Crystal  Symmetry  Theory  Remark  Result
NaCl-type ZnTe  -  WC  doubtful  mean Fermi velocity 6.509 10⁵ m/s
LuNiSiN  P4/nmm  GGA-PBEsol  -  volume 12.8 Å³/atom